DFT results

ScTi₂Zn₉ (space group R3̄m) by r2SCAN meta-GGA → ρλ along the worst axis 19.5 ×10⁻¹⁶ Ω m², transport spin polarization Pt -17 %
Th₂B₂C₃ (space group Pnnm) by r2SCAN meta-GGA → ρλ along the worst axis 124 ×10⁻¹⁶ Ω m²